optB88-vdW predicts that a neutral Sn-on-Ge antisite (next to 1 Si and 3 Sn) in Sn3GeSi2 (space group Cm) (36-atom cell, from the pure elements) (remark: doubtful: it includes the strain energy of another functional's geometry) has a defect formation energy of 0.36 eV.
DFT (PBEsol) gives the Hg$_{\mathrm{Pd}}^{×}$ defect (next to 6 Hg and 3 La) in LaPdHg (space group P31m) (27-atom simulation cell, with respect to the elemental phases) a defect formation energy of 0.59 eV.
mBEEF gives the V$_{\mathrm{Ga}}^{×}$ defect (9-fold site) in Rh$_2$Ga$_5$ (space group P$\bar{1}$) (28-atom supercell, Rh-rich conditions) (remark: doubtful: it includes the strain energy of another functional's geometry) a defect formation energy of 1.11 eV.
DFT-LDA gives the H$_{\mathrm{i}}^{×}$ defect in YGa$_2$Sb (space group P4/mmm) (32-atom simulation cell, with respect to the elemental phases) (remark: doubtful: it includes the strain energy of another functional's geometry) a defect formation energy of 0.74 eV.
hybrid DFT (HSE06) gives the V$_{\mathrm{In}}^{×}$ defect in Mg$_7$In (space group C2/m) (32-atom supercell, In-rich conditions) (remark: doubtful: it includes the strain energy of another functional's geometry) a defect formation energy of 1.37 eV.
DFT-LDA gives the V$_{\mathrm{Se}}^{×}$ defect (6-fold site) in a sheet of Sb$_3$Se$_4$ (28-atom supercell, Sb-rich conditions) (remark: doubtful: it includes the strain energy of another functional's geometry) a defect formation energy of -0.33 eV.
DFT (r2SCAN) gives the Pt$_{\mathrm{i}}^{×}$ defect in HfPt$_4$Se$_{10}$ (space group P$\bar{3}$m1) (45-atom simulation cell, with respect to the elemental phases) (remark: doubtful: it includes the strain energy of another functional's geometry) a defect formation energy of 1.08 eV.
r²SCAN+D4 predicts that the V$_{\mathrm{Se}}^{×}$ defect (next to 1 Hg and 3 Zn) in Hg$_2$Zn$_5$Se$_2$Te$_5$ (space group P1) (28-atom simulation cell, with respect to the elemental phases) (remark: doubtful: a label or description may not fit the structure that was computed) has a defect formation energy of 2.08 eV.
vdW-DF3-opt1 predicts that the V$_{\mathrm{Te}}^{×}$ defect (site 2 of 3) in ordered W$_{0.5}$Mo$_{0.5}$S$_{1.25}$Te$_{0.75}$ (space group Pm) (24-atom simulation cell, with respect to the elemental phases) (remark: doubtful: it includes the strain energy of another functional's geometry) has a defect formation energy of 2.51 eV.
DFT (r2SCAN) gives the Be$_{\mathrm{i}}^{×}$ defect in ordered Na$_{0.5}$Li$_{0.5}$BeAs (space group P$\bar{3}$m1) (54-atom simulation cell, with respect to the elemental phases) a defect formation energy of 3.20 eV.
DFT-LDA gives a neutral Mo vacancy (site 1 of 3) in Mo7Cr (space group R-3m) (32-atom cell, Cr-rich) (remark: doubtful: it includes the strain energy of another functional's geometry) a defect formation energy of 3.33 eV.
SevenNet-0 (machine-learned potential) predicts that the Pd$_{\mathrm{Al}}^{×}$ defect (4-fold site) in LaPd$_2$Al$_2$ (space group P4/nmm) (30-atom simulation cell, with respect to the elemental phases) has a defect formation energy of 0.38 eV.
r²SCAN+rVV10 gives a neutral Co-on-Sb antisite (next to 1 Au, 1 Co and 2 Sb) in Co3AuSb12 (space group R-3) (32-atom cell, from the pure elements) (remark: doubtful: it includes the strain energy of another functional's geometry) a defect formation energy of 1.66 eV.
r²SCAN+D3(BJ) gives the H$_{\mathrm{i}}^{×}$ defect in Al$_3$PAs$_2$ (space group I$\bar{4}$m2) (30-atom simulation cell, with respect to the elemental phases) (remark: doubtful: the run may have ended in a false, metastable or unconverged electronic or spin state) a defect formation energy of 2.21 eV.
r²SCAN-L gives the V$_{\mathrm{Ta}}^{×}$ defect (site 2 of 2) in ordered Zr$_{1.5}$Ti$_{1.5}$TaSi$_4$ (space group Pm) (32-atom simulation cell, with respect to the elemental phases) (remark: doubtful: it includes the strain energy of another functional's geometry) a defect formation energy of 1.83 eV.
DFT (r2SCAN) predicts that a neutral Pd-on-Hf antisite in HfPd4In3 (space group I4/mmm) (32-atom cell, from the pure elements) (remark: doubtful) has a defect formation energy of 1.01 eV.
r²SCAN+D3(BJ)-ATM predicts that the Mo$_{\mathrm{V}}^{×}$ defect in Ti$_2$VMo$_5$ (space group I4/mmm) (32-atom simulation cell, with respect to the elemental phases) has a defect formation energy of -0.19 eV.
MACE-MPA-0 (machine-learned potential) gives the V$_{\mathrm{O}}^{×}$ defect (next to 1 B and 1 P) in stillwellite-type strontium borophosphate (24-atom simulation cell, with respect to the elemental phases) a defect formation energy of 5.37 eV.
DFT-LDA predicts that a neutral Ir-on-Rh antisite in ScIrRh6 (space group Fm-3m) (32-atom cell, from the pure elements) (remark: doubtful: it includes the strain energy of another functional's geometry) has a defect formation energy of -0.05 eV.
hybrid DFT (HSE06) predicts that the N$_{\mathrm{i}}^{×}$ defect in ordered Sc$_2$In$_{0.5}$Ga$_{0.5}$N (space group P$\bar{6}$m2) (32-atom simulation cell, with respect to the elemental phases) (remark: doubtful: it includes the strain energy of another functional's geometry) has a defect formation energy of -0.67 eV.
PET-OMat-S (machine-learned potential) gives the Zn$_{\mathrm{Ir}}^{×}$ defect in IrAg$_2$Zn$_5$ (space group C2/m) (32-atom simulation cell, with respect to the elemental phases) a defect formation energy of 0.83 eV.
r²SCAN+rVV10 predicts that a neutral Zn-on-Mg antisite in MgZn2O3 (space group P-3m1) (48-atom cell, from the pure elements) has a defect formation energy of 2.85 eV.
optPBE-vdW predicts that a neutral Te-on-Pt antisite (site 5 of 5) in PtSeTe (space group P3m1) (45-atom cell, from the pure elements) (remark: doubtful: it includes the strain energy of another functional's geometry) has a defect formation energy of 1.82 eV.
DFT (PBEsol) gives the V$_{\mathrm{N}}^{×}$ defect in chromium dinitride (space group P6$_3$/mmc) (54-atom supercell, N-rich conditions) a defect formation energy of 2.77 eV.
DFT (PBEsol) gives the V$_{\mathrm{H}}^{×}$ defect (site 3 of 3) in CaB$_2$H$_8$ (space group P4$_2$/m) (44-atom simulation cell, with respect to the elemental phases) a defect formation energy of 1.99 eV.
PET-OMat-S (machine-learned potential) gives a neutral Ir vacancy (8-fold site) in RuIr2NiAl4 (space group P4mm) (32-atom cell, from the pure elements) a defect formation energy of 2.09 eV.
rev-vdW-DF2 predicts that the V$_{\mathrm{Mo}}^{×}$ defect in ordered W$_{0.75}$Mo$_{0.25}$C (space group P$\bar{6}$m2) (32-atom simulation cell, with respect to the elemental phases) (remark: doubtful: it includes the strain energy of another functional's geometry) has a defect formation energy of 6.21 eV.
PET-OMat-S+D3(BJ) (machine-learned potential) predicts that the V$_{\mathrm{As}}^{×}$ defect (3-fold site) in arsenic triselenide (space group C2/m) (30-atom supercell, As-rich conditions) (remark: doubtful: the cell's symmetry or starting geometry may have kept it from a lower structure) has a defect formation energy of 1.58 eV.
DFT-LDA predicts that a neutral Cu vacancy in La2Cu3Si (space group P63/mmc) (36-atom cell, from the pure elements) (remark: doubtful: it includes the strain energy of another functional's geometry) has a defect formation energy of 0.79 eV.
DFT-LDA predicts that the V$_{\mathrm{Sr}}^{×}$ defect (8-fold site) in Sr$_2$As (space group I4/mmm) (30-atom supercell, As-rich conditions) (remark: doubtful: it includes the strain energy of another functional's geometry) has a defect formation energy of -1.19 eV.
DFT-LDA gives the Sn$_{\mathrm{Sb}}^{×}$ defect in Pd$_2$Sn$_4$Sb (space group R$\bar{3}$m) (28-atom simulation cell, with respect to the elemental phases) (remark: doubtful: it includes the strain energy of another functional's geometry) a defect formation energy of -0.14 eV.
DFT (PBEsol) gives the Pt$_{\mathrm{In}}^{×}$ defect in Hf$_6$PtIn$_2$ (space group P$\bar{6}$2m) (27-atom simulation cell, with respect to the elemental phases) a defect formation energy of -1.04 eV.